{"formula": "AlIn", "sg": "P4/mmm", "case": "+3% uniaxial strain along [001]", "xc": "PET-OMat-S (machine-learned potential)", "remark": "doubtful: it relaxed to a cell whose proportions differ from the given one's by over 8%", "average volume per atom [Å^3/atom]": 22}
{"formula": "V2W3", "sg": "C2/m", "case": "+1.2% [001] uniaxial strain", "xc": "PET-MAD-S 1.6 (machine-learned potential)", "average volume per atom [Å^3/atom]": 15}
{"formula": "SrAl4", "sg": "I4/mmm", "case": "+1.6% biaxial strain parallel to (100)", "xc": "r²SCAN", "average volume per atom [Å^3/atom]": 23}
{"formula": "VNbCN", "sg": "P4/mmm", "case": "-2.4% biaxial strain parallel to (001)", "xc": "GGA-PBEsol", "average volume per atom [Å^3/atom]": 9}
{"formula": "Mg3Se2S", "sg": "Cmc21", "xc": "GGA-PBEsol", "average volume per atom [Å^3/atom]": 25}
{"formula": "Ag2CuSn", "sg": "P3m1", "xc": "PET-MAD-S 1.6 (machine-learned potential)", "average volume per atom [Å^3/atom]": 18}
{"formula": "Ti2CSi", "sg": "R-3m", "xc": "RPBE", "average volume per atom [Å^3/atom]": 13}
{"formula": "Mn3C", "sg": "Pnma", "xc": "MACE-MPA-0 (machine-learned potential)", "average volume per atom [Å^3/atom]": 9}
{"formula": "Sr2AlSbO6", "sg": "Fm-3m", "case": "at 5 GPa", "xc": "GGA-PBE", "average volume per atom [Å^3/atom]": 12}
{"formula": "EuPd2Ge2", "sg": "P4/nmm", "case": "at 8 GPa", "xc": "CHGNet 0.3.0 (machine-learned potential)", "average volume per atom [Å^3/atom]": 18}
{"formula": "Pb4Se3Te", "sg": "C2/m", "xc": "GGA-PBEsol", "average volume per atom [Å^3/atom]": 30}
{"formula": "Nb3Mo3C4", "sg": "P4mm", "xc": "MACE-MPA-0 (machine-learned potential)", "average volume per atom [Å^3/atom]": 12}